Computed values

tetragonal Ti-Ta-Mo compound TiTa$_{4}$Mo$_{5}$ (110) surface (P4/mmm, no. 123), 9.0 Å film | PBEsol | E$_{vac}$ − E$_{F}$ 4.69 eV
tetragonal Ti$_{5}$Se$_{4}$ (titanium selenide) (I4/m, no. 87), In-for-Ti substitution ($\mathrm{In_{Ti}}$) (12-fold site), 1 in 15 | r2SCAN | density of states within about 0.4 eV of the Fermi energy 0.670 states/eV per atom